monoclinic ZrHfO4 (Pc, no. 7), Si_Hf, ordered phase of the alloy, minimum-energy defect configuration at each q / DD-r²SCAN (remark: not checked against measurements) / relaxation volume (charge state -1, electron reservoir at the VBM) 3.4 Å^3 / ΔV_rel (q = -1, E_F = E_C) 1.2 Å^3
amorphous Ga2O3, O atom (neighbours Ga at 1.85 Å (which has 4 O), Ga at 1.88 Å (5 O), Ga at 2.12 Å (6 O); 2.18 Å from the defect) at an O vacancy (charge +1; the missing O was bonded to 4 Ga; nearest metals Ga at 1.7 Å, Ga at 2.1 Å, Ga at 2.2 Å, Ga at 2.3 Å and Ga at 3.3 Å) / HSE06 on r²SCAN geometries (remark: a learned potential made the glass; this form is never the stable one in HSE06) / s-projected atomic spin population (PAW sphere) 0.008 electrons / atomic p spin population (PAW sphere) 0.055 electrons
monoclinic HfO2 (P21/c), interstitial C, charge -1, spin 1/2, about C1 symmetry, nucleus: Hf with 7 O at 2.05 to 2.24 Å, 4.79 Å from the atom with the most spin / PBEsol on HSE06 geometries (remark: this charge is never the stable one; the isotropic part lacks core polarization) / Hf-177 isotropic HFCC 11.8 MHz / axial hyperfine constant b of hafnium-177 with A∥ = a + 2b 1.08 MHz
surface reaction CH3CH(CH3)CH3* → CH3CH(CH2)CH3* + H* on the Al-terminated γ-TiAl(110) surface / RPBE//rev-vdW-DF2 (remark: not checked against measurements) / ΔE of reaction with adsorbates at infinite separation 0.43 eV
a-In–Ga–Zn–O with cation ratio In:Ga:Zn = 3:1:1, hydroxyl's O at interstitial H (charge +1) / r2SCAN (remark: such values missed their lab check; a learned potential made the glass; some sites include a lasting rearrangement of the glass) / mean magnitude of the ¹⁷O quadrupolar coupling constant C_Q over 16 sites 5.51 MHz / smallest absolute ¹⁷O NQCC (C_Q) of 16 oxygen sites 3.62 MHz / 16-site maximum of the magnitude of C_Q = eQV_zz/h for O-17 6.94 MHz / SD (1σ) of abs(C_Q) for ¹⁷O over 16 sites 0.95 MHz
a-In–Ga–Zn–O with cation ratio In:Ga:Zn = 4:2:3, O atom (neighbours Ga at 1.86 Å (which has 4 O), Zn at 1.92 Å (4 O), Zn at 2.05 Å (5 O); 2.64 Å from the defect) at an O vacancy holding one H (charge -1; as H on metal; the missing O was bonded to 1 In, 1 Ga and 1 Zn; nearest metals Zn at 1.8 Å, In at 1.8 Å, In at 2.8 Å, In at 2.9 Å and Ga at 3.1 Å) / r2SCAN (remark: such values missed their lab check; a learned potential made the glass; metals trap two of the electrons, and in HSE06 such forms are almost never as stable as charge +1; the sign means little, as η is near 1) / ¹⁷O C_Q 5.37 MHz / asymmetry η_Q of the quadrupole coupling tensor 0.89
dissociative electron attachment to gas-phase ScH2(OH) producing ScH2⁻ and OH / B2GP-PLYP-D3(BJ)//ωB97X-D3(BJ) (remark: not checked against measurements) / thermodynamic threshold (T = 0 K) 5.04 eV
the reaction SiH2OCH(CH2N(CH3)2)(CH3)* → SiHOCH(CH2N(CH3)2)(CH3)* + H* on Ni/Si-terminated NiSi(111) / r²SCAN+rVV10//rev-vdW-DF2 (remark: not checked against measurements; the surface itself rearranges) / ΔE of reaction with adsorbates at infinite separation -0.62 eV
zinc blende AlN doped with 8.33% Y on the cation sites, σ = 0, single SQS configuration, Al44Y4N48 / HSE06 on r²SCAN+rVV10 geometries (remark: not checked against measurements) / total energy difference with respect to the wurtzite phase 65.7 meV per formula unit
wurtzite BeO, Li_Be, direction-averaged, defect charge -1, carrier-phonon scattering not included / r²SCAN + T-matrix and Boltzmann transport (remark: this method missed its lab check on dopants that give free carriers; the defect's scattering is probably a little low) / lattice thermal conductivity at 300 K for a defect concentration of 1 × 10¹⁷ cm⁻³ 353 W/mK / κ_lat(300 K) at a defect concentration of 1×10¹⁸ cm⁻³ 351 W/mK / phonon thermal conductivity at 300 K and a defect density of 1 × 10¹⁹ cm⁻³ 333 W/mK / 300 K lattice thermal conductivity at a defect density of 1E20 cm-3 234 W/mK / κ_lat(300 K) at a defect concentration of 1×10²¹ cm⁻³ 102 W/mK
amorphous InGaZnO4 with a low mass density of 5.53 g cm⁻³, O atom (bonded to 3 In and 1 Zn; 3.85 Å from the defect) at an O vacancy (charge 0; the missing O was bonded to 4 In; nearest metals In at 2.0 Å, In at 2.1 Å, In at 2.5 Å, In at 2.5 Å and Ga at 3.5 Å) / r2SCAN (remark: not checked against measurements; a learned potential made the glass; with the core hole its sign may differ) / O 1s XPS binding energy shift (initial-state approximation) referenced to the mean of all O sites in the defect-free film 0.67 eV / ΔE_B(O 1s, initial state) with respect to the same site in the defect-free cell 0.27 eV
dissociation step MoO(OH)N(ad) → MoON(ad) + OH(ad) on β-Mo2N(001) with mixed Mo/N termination / harmonic transition-state theory on optB88-vdW//rev-vdW-DF2 (remark: the same calculation in rev-vdW-DF2 missed its lab check on barriers) / base-10 logarithm of the forward reaction rate constant in s⁻¹ at 200 °C 0.9 / base-10 logarithm of the forward reaction rate constant in s⁻¹ at 300 °C 2.9 / base-10 logarithm of the forward reaction rate constant in s⁻¹ at 400 °C 4.3 / log10 of the reverse reaction rate per site in s⁻¹ at unit coverages and 300 °C 9.7
second transition state in the aqueous cleavage of the Nb-N bond of NbO(OH)2-NHNbO(OH)2 (a cluster model of the oxidised surface of a nitride of Nb) by F⁻, 3 further explicit waters, etchant at 1 mol/L, a path on which the metal first binds the new group; at this point: Nb-N breaks / B3LYP-D4/C-PCM (remark: the vibrations don't confirm a saddle) / Nb–N distance to the leaving group 3.730 Å
wurtzite AlN doped with 33.3% La on the cation sites, (0001) film, +2% biaxial strain, one Al32La16N48 SQS / r²SCAN+rVV10 / average Bader charge per Al atom 2.47 e / average Bader charge per La atom 1.80 e / average Bader charge per N atom -2.25 e
SiClCH3 adsorbed on the Ru(0001) surface / rev-vdW-DF2 / net atoms-in-molecules (AIM) charge of the adsorbate 0.23 e / change in work function due to adsorption of one adsorbate per 1.02 nm² -0.41 eV / upper end of the adsorbate's harmonic vibrational spectrum 3030 1/cm
free pair of neutral beryllium and germanium atoms, zero of energy at infinitely separated atoms, lowest electronic state obtained / scalar-relativistic PBE0 (remark: not checked against measurements) / potential energy of interaction with the atoms 0.1 Å apart 8994.3 eV / potential energy of interaction with the atoms 0.125 Å apart 6249.1 eV / potential energy of interaction with the atoms 0.15 Å apart 4528.9 eV / potential energy of interaction with the atoms 0.2 Å apart 2573.6 eV / potential energy of interaction with the atoms 0.25 Å apart 1587.8 eV / potential energy of interaction with the atoms 0.3 Å apart 1050.9 eV
interstitial O in amorphous In-Ga-Zn oxide (In:Ga:Zn = 1:2:1), at a site where it rests at charge 0 as a peroxide ion, with O bonded to Zn at 2.00 Å, Zn at 2.03 Å, Zn at 2.14 Å, and O bonded to Ga at 2.03 Å, Fermi level at the conduction band minimum, against ½O2 / HISS (remark: a learned potential made the glass; not checked against measurements, and a related check on crystals missed; a single hole may be bound too weakly; one site in one model) / defect formation energy E^f[X^q] for q = -1 0.03 eV
CH3N(CH2)CH2* + O* → CH3N(CH)CH2* + OH* on Mo(110) / rev-vdW-DF2 / TS C···H distance (bond cleavage) 1.53 Å / r(H···O) of the newly forming bond in the transition structure 1.22 Å / magnitude of the imaginary frequency at the transition state in the rigid-slab approximation 1402 1/cm / net Bader charge of the adsorbate at the transition state -1.73 e / ZPVE correction to the forward barrier height -0.13 eV
Cl on O's site in amorphous In-Zn oxide (In:Zn = 1:3), at an O site originally bonded to Zn at 1.98 Å, Zn at 2.03 Å, Zn at 2.04 Å, In at 2.06 Å / HSE06 (remark: a learned potential made the glass; not checked against measurements; one site in one model) / reaction energy ΔE for V_O (charge 0) + ½Cl2 → filled site (charge +1) with E_F at the conduction band minimum (negative if favourable) -1.40 eV / reaction energy ΔE for V_O (charge +2) + ½Cl2 → filled site (charge +1) with E_F at the conduction band minimum (negative if favourable) -0.76 eV
β-Ga2O3 (C2/m) with 4.17% Sc occupancy of the Ga sublattice (N_Sc = 1.6×10²¹ cm⁻³), periodic neutral impurity centers of C_1h symmetry, 6 O in the first coordination shell, pristine r2SCAN lattice vectors, non-SOC calculation / TASK on r²SCAN geometries (remark: the same calculation in HSE06 missed its lab check) / calculated change in E_g with doping (host-like valence edge to host-like conduction edge) 0.162 eV
amorphous Si3N4 surface with 4.3 NH2 nm⁻² and 4.3 NH nm⁻², tetrakis(dimethylamido)hafnium adsorbed on a full inhibitor layer of butanal (bound by butanal → C4H8O*; 0.9 per nm²), 1.16 nm² surface unit cell / transition-state theory on r²SCAN+rVV10 (remark: not checked against measurements; one patch of a glass that a learned potential made; the slab has a lower form; with estimated vibrations) / log10 of the molecular desorption rate constant in s⁻¹ at 150 °C 10.9
amorphous In-Ga-Zn oxide (In:Ga:Zn = 1:3:6), Ga atom (bonded to 4 O at 1.79 to 1.91 Å), defect-free, quenched sample 3 / HSE06 on r²SCAN geometries (remark: such values missed their lab check; a learned potential made the glass) / ⁷¹Ga QCC (C_Q) -19.4 MHz
α-Al2O3, C_O-Ga_Al complex, charge +2, C1 symmetry, local vibrational mode: the only one / r2SCAN (remark: its lab check passed, but had no case like this) / change in harmonic wavenumber when the defect's carbon-12 atom is replaced by carbon-13 -25.5 1/cm / Δω_harm (¹⁶O → ¹⁸O at an O site 1.52 Å from the defect C) -5.2 1/cm
wurtzite AlN co-doped with Mg (8.33% of cation sites) and Hf (8.33% of cation sites), (0001) film, equibiaxial strain -1%, one SQS realization (Al40Mg4Hf4N48), single polarization domain / LDA (remark: not checked against measurements) / e33 1.83 C m⁻² / e31 -0.77 C m⁻² / e15 -0.42 C m⁻² / e31,f piezoelectric coefficient of a substrate-clamped film -1.48 C m⁻²
gaseous IrS2⁺, rearranged, cation of: iridium disulfide / ωB97M-V//ωB97X-D3(BJ) (remark: a ground state's spin is unsure; spin-contaminated) / lowest-energy spin multiplicity 1
B- and P-doped silica glass with B:P:Si = 3:2:14 (simulated as Si28B6P4O75), reaction Si-O + HF → Si-F + H-O of one molecule with one Si-O bond, for one representative 1.62 Å Si–O bond, attacked Si coordinated by 4 O, leaving O by 2 Si, Si–O–Si angle 143° / transition-state theory on r²SCAN+rVV10 (remark: not checked against measurements; the glass is a bond-switching model; may be several orders of magnitude too high; the highest of 2 saddles; no tunnelling or back reaction) / log10 of the rate constant in s⁻¹ from the pre-reaction complex at 25 °C -8.2 / log10 of the number of reactions per bond per second at 25 °C when equilibrated with the gas at 1 bar -10.6
the aqueous reaction HF + [SiF3(OB(OH)3)]⁻ → SiF4 + [B(OH)4]⁻, undissociated molecules at 1 mol/L in pure water, no explicit solvent / DLPNO-CCSD(T)/CBS//B3LYP-D4 plus ωB97M-V/SMD solvation (remark: ωB97M-V favors borates' fluorination far too much, to judge by measurements; the continuum hydrates HF too weakly; continuum solvation is poor at so high a charge) / change in Gibbs energy on reaction at 25 °C 13.0 kJ mol⁻¹
Cu2O(100) with 5.6 bridging OH/nm² (model of native copper oxide), reaction TiCl4 → TiCl3* + Cl* (with one of the surface's OH pulled off it and onto the Ti, so that the unit has no bond to the surface), 1.43 nm² surface unit cell / optB88-vdW//r²SCAN+rVV10 (remark: r2SCAN+rVV10 missed its lab check on barriers; includes a rearrangement of the surface) / activation barrier from the adsorbed state 0.03 eV
CuAl2 (I4/mcm), randomly placed Al vacancies, 11.9 per 100 lattice sites, or 18% of the Al sites, atoms at rest, averaged over directions / LDA + Kubo-Greenwood on PBEsol geometries (remark: not checked against measurements; the lattice partly rebuilt itself on relaxing; a cell changed shape, which a film might not allow) / residual (zero-temperature) resistivity 37.8 uOhm cm / residual resistivity per unit defect concentration 3.2 μΩ cm per % of sites
an O dangling bond (backed by two Al) with added H near the interface of amorphous Al2O3 on monolayer MoS2, 1.7 Å into the amorphous Al2O3 from interface 1 / r²SCAN+rVV10 (remark: one site in one model; a lower structure may be missing; not checked against measurements) / binding energy (positive if bound) relative to a free H atom (Fermi level at the VBM of monolayer MoS2) 5.30 eV / binding energy (positive if bound) relative to a free H atom (Fermi level at mid-gap of monolayer MoS2) 4.44 eV / binding energy (positive if bound) relative to a free H atom (Fermi level at the CBM of monolayer MoS2) 3.57 eV
an O vacancy in amorphous In-Zn oxide (In:Zn = 5:1), mean over sites / HSE06 (relaxed in HSE06) (remark: a learned potential made the glass; not checked against measurements; the RPA puts such levels lower in energy; leaves out sites that trap nothing, so probably too deep for the whole film; some of its traps are shallow in r2SCAN, and may ionise in a larger cell) / transition level (0/2+) below E_c -0.51 eV / energy separation E_C − E_T for the +2/0 transition, each charge state having made any downhill hop -0.79 eV / (+2/0) level depth below E_C, both charge states fixed at one site -0.30 eV
gaseous TiH2, name: titanium dihydride / PBE0-D3(BJ)//ωB97X-D3(BJ) (remark: the singlet is spin-contaminated, so the true gap is probably about twice this) / singlet–triplet electronic energy gap (E_S − E_T) 0.40 eV